First-principles data

DFT-PBE predicts that SnGe3 (P-4m2) (biaxially strained by +2% in the (100) plane) has a D(E) averaged from about 0.2 eV below to about 0.2 eV above EF of 0.083 states/eV per atom, a strain energy per atom of 7.364 meV per atom and a mean in-plane stress (negative in compression) of 2.080 GPa.